Simulation summary

Q: What does ωB97M-V/SMD//B3LYP-D4 with no outer waters give for [MoO2(C4H4O5)(H2O)2](aq) (distorted octahedral, singlet, ligand bound by 1 alcohol O and 1 carboxyl O, protonated at carboxyl O; ligand, in any protonation state: L-malate)?
A: The IAO net charge q(Mo) is 1.87 e, the intrinsic atomic orbital charge on the L-malate ligand is -1.00 e, the average IAO charge per oxo ligand is -0.59 e, the average H2O ligand charge (IAO) is 0.16 e and the q_IAO(most positive H) is 0.458 e.

Task: estimate the r2SCAN-D4//ωB97X-D3(BJ) result for the gas-phase electron–AsF2Br collision process yielding the AsFBr⁺ fragment ion, a neutral F atom and 2 free electrons (remark: not checked against measurements).
Answer: thermochemical reaction threshold ΔE(0 K) 13.39 eV

Q: What does PBEsol + Boltzmann transport with a constant relaxation time give for hexagonal Sc5Ge3 [No. 193] (geometry optimized at the r²SCAN level) (remark: the same calculation in r2SCAN missed its lab check on Hall coefficients for a constant mean free path)?
A: The ordinary Hall coefficient for B ∥ a and ωcτ ≪ 1 at 295 K (RH < 0 for electrons) is -10.8 ×10⁻¹⁰ m³/C, the normal Hall coefficient at 295 K in a weak magnetic field parallel to c (negative for n-type conduction) is -5.50 ×10⁻¹⁰ m³/C and the orientation-averaged normal Hall coefficient at 295 K (low field, negative for n-type conduction) is -9.03 ×10⁻¹⁰ m³/C.

Task: estimate the r2SCAN-D4/SMD//B3LYP-D4 result for the aqueous cleavage of the B-O bond of B(OH)2-OSi(OH)3 (a cluster model of borosilicate glass) by water (helped by ethylenediamine) (3 additional explicit H₂O, etchant at 1 mol L⁻¹, associative reaction path) (remark: this method missed its lab check).
Answer: effective activation Gibbs energy at 25 °C (maximum rise above the lowest preceding minimum, reactants included) 41.9 kJ mol⁻¹ and log10 k (Eyring, per bond, k in s⁻¹, 25 °C, 1 M etchant) 5.4